Computed values

Task: estimate the HSE06 + SOC result for electrons in Ca2Ti3O8 in C2/m.
Answer: Seebeck coefficient (1e+18 cm⁻³ doping, 600 K) -740 μV/K, Seebeck coefficient (1e+19 cm⁻³ doping, 600 K) -542 μV/K, Seebeck coefficient (1e+20 cm⁻³ doping, 600 K) -347 μV/K and Seebeck coefficient (1e+21 cm⁻³ doping, 600 K) -167 μV/K

Task: estimate the HSE06 + SOC result for p-type conduction in KDP in P-1, #2 (remark: The holes are so heavy that they may hop rather than move in bands, which the calculation assumes).
Answer: Seebeck coefficient (1e+18 cm⁻³ doping, 600 K) 776 μV/K, Seebeck coefficient (1e+19 cm⁻³ doping, 600 K) 578 μV/K, Seebeck coefficient (1e+20 cm⁻³ doping, 600 K) 379 μV/K and Seebeck coefficient (1e+21 cm⁻³ doping, 600 K) 178 μV/K

Q: What does HSE06 + SOC give for holes in vacancy-ordered double perovskite Cs2TeBr6 in Fm-3m?
A: The Seebeck coefficient (1e+18 cm⁻³ doping, 600 K) is 735 μV/K, the Seebeck coefficient (1e+19 cm⁻³ doping, 600 K) is 536 μV/K, the Seebeck coefficient (1e+20 cm⁻³ doping, 600 K) is 337 μV/K and the Seebeck coefficient (1e+21 cm⁻³ doping, 600 K) is 132 μV/K.

Q: What does r2SCAN + SOC give for p-type conduction in Mg3Zr2TiN6 in C2/m, #12 (remark: The undoped crystal's own electrons and holes change the coefficient by 10 μV/K or more up to 10¹⁸ per cm³ at 900 K, and the second set's often at heavier doping and lower temperature too. Those values hang on the gap, and on giving electrons and holes the same relaxation time. r2SCAN usually makes a gap too narrow. HSE06 gives these bands a gap of 1.72 eV)?
A: The Seebeck coefficient (1e+18 cm⁻³ doping, 600 K) is 684 μV/K, the Seebeck coefficient (1e+19 cm⁻³ doping, 600 K) is 487 μV/K, the Seebeck coefficient (1e+20 cm⁻³ doping, 600 K) is 297 μV/K and the Seebeck coefficient (1e+21 cm⁻³ doping, 600 K) is 134 μV/K.